First-principles data

Calculations on host O atom near the interface of a-Al₂O₃ on a-InGaZn₄O₇ (6.7 Å into the amorphous InGaZn4O7 from interface 2, total charge +1, reaction: O-H → H on another O, sought towards the channel's middle) with r2SCAN + harmonic transition-state theory (remark: one path at one site in one model; only H's modes are counted; no tunnelling; not checked against measurements) yield a kf,H/kf,D at 125 °C of 3.1 and a kf,H/kf,D at 400 °C of 2.1.

Calculations on V_O near the interface of HfO₂/SiO₂ on Si₀.₇₅Ge₀.₂₅(001) pseudomorphically strained to Si (0.3 Å into the Si0.75Ge0.25 from interface 1, the upper (001) face of Si0.75Ge0.25 against SiO2, total charge 0, reaction: among the atoms of Si-Si + HCl, a step that breaks Si-Si and O-H and forms Si-H and Si-H) with r2SCAN + harmonic transition-state theory (remark: one path at one site in one model; a more direct path may be much lower; only H's modes are counted; no tunnelling; not checked against measurements) yield a kf,H/kf,D at 125 °C of 3.5 and a kf,H/kf,D at 400 °C of 2.1.